First-principles data

Task: estimate the HISS result for BaSb₂Th (101̄0) (space group R3̄m, no. 166) (9.3 Å thick layer) (remark: doubtful: the cells may differ in a second way, such as a distortion that only some of them made, so their differences needn't come from the stated change).
Answer: computed band gap 0.0 eV